Calculated properties

At the DFT-PBE level, Ag<sub>2</sub>Hf<sub>2</sub>O<sub>5</sub> (P4/mmm) (cell parameters taken from Na<sub>2</sub>Hf<sub>2</sub>O<sub>5</sub>) (remark: doubtful) shows an average DOS within approximately ±0.2 eV of the Fermi level of 0.057 states/eV per atom. At the DFT-PBEsol level, MoCo<sub>2</sub>B<sub>4</sub> (Immm) ((010) biaxial strain, ε = -1.5%) shows an average DOS within approximately ±0.2 eV of the Fermi level of 0.258 states/eV per atom, a total energy per atom referenced to zero strain of 7.999 meV atom⁻¹ and a mean in-plane stress σ<sub>∥</sub> (positive = tensile) of -10.45 GPa. According to revPBE, ZrWN2 (P-6m2) has an average DOS within approximately ±0.2 eV of the Fermi level of 0.392 states/eV per atom and a Fermi velocity averaged over the Fermi surface of 6.165 10⁵ m/s. According to DFT-PBE, CaZrPd<sub>2</sub>Pb (Cmmm) has an average DOS within approximately ±0.2 eV of the Fermi level of 0.511 states/eV per atom. According to rev-vdW-DF2, TiPt<sub>2</sub>Se<sub>6</sub> (P-3m1) ((0001) biaxial strain, ε = +2.4%) has an average DOS within approximately ±0.2 eV of the Fermi level of 0.294 states/eV per atom. According to DFT-PBEsol, TaWO4 (Cmmm) has an average DOS within approximately ±0.2 eV of the Fermi level of 0.492 states/eV per atom. At the DFT (LDA) level, 1T-tantalum(IV) sulfide shows an average DOS within approximately ±0.2 eV of the Fermi level of 0.459 states/eV per atom, a Fermi velocity averaged over the Fermi surface of 5.662 10⁵ m/s, a Voigt–Reuss–Hill shear modulus of 49.92 GPa, an E<sub>Hill</sub> of 119.3 GPa, a second-order elastic constant C<sub>11</sub> of 197.6 GPa and a second-order elastic constant C<sub>12</sub> of 37.15 GPa. According to AM05+U, CuSe (P42/mmc) has an average DOS within approximately ±0.2 eV of the Fermi level of 0.336 states/eV per atom and a Fermi velocity averaged over the Fermi surface of 8.327 10⁵ m/s. According to GFN1-xTB (tight binding), a free-standing 2D crystal of NbSSe has an average DOS within approximately ±0.2 eV of the Fermi level of 1.534 states/eV per atom. According to vdW-DF-C09, Ag<sub>3</sub>Cu<sub>3</sub>Sn<sub>2</sub> (Pm) ((001) biaxial strain, ε = -0.75%) has an average DOS within approximately ±0.2 eV of the Fermi level of 0.226 states/eV per atom. According to DFT-PBEsol, Ba3LaPb2 (Immm) has an average DOS within approximately ±0.2 eV of the Fermi level of 1.000 states/eV per atom, a Voigt–Reuss–Hill shear modulus of 12.35 GPa and an E<sub>Hill</sub> of 31.72 GPa. According to vdW-DF, BaCuP (P6<sub>3</sub>/mmc) ([0001] axis strained uniaxially by +0.5%) has an average DOS within approximately ±0.2 eV of the Fermi level of 0.073 states/eV per atom, a total energy per atom referenced to zero strain of 0.231 meV atom⁻¹ and a longitudinal stress in uniaxial tension (+) or compression (−) of 0.382 GPa.